DFT results

| formula | system | theory | remark | mean energy of the minority-spin Ce f level in the conduction band (above the valence band edge) [eV] | bottom of the minority-spin Ce f level in the conduction band (above the valence band edge) [eV] | top of the minority-spin Ce f level in the conduction band (above the valence band edge) [eV] | filling of the minority-spin Ce f level in the conduction band [%] | share on Ce of the minority-spin Ce f level in the conduction band [%] |
|---|---|---|---|---|---|---|---|---|
| Ce_Zn-doped Zn₂SnO₄ (P₄₁₂₂) at 6.25% site fraction, 1.5×10²¹ Ce/cm³ | periodic neutral impurity centers of point group 2, first coordination shell of 4 O, pristine r2SCAN lattice vectors, non-SOC calculation | LAK on r²SCAN geometries | not checked against measurements | 5.35 | 5.06 | 5.59 | 0.0 | 84 |